crystal	system	functional	remark	stable charge state across the band gap of monolayer MoS2 [e]
interstitial H near the interface of amorphous HfO2 on monolayer MoS2	0.4 Å into the monolayer MoS2 from interface 2, bonded to 1 O at charge +1, bonded to 1 S at charge -1	TASK	one site in one model; shallow levels aren't counted	1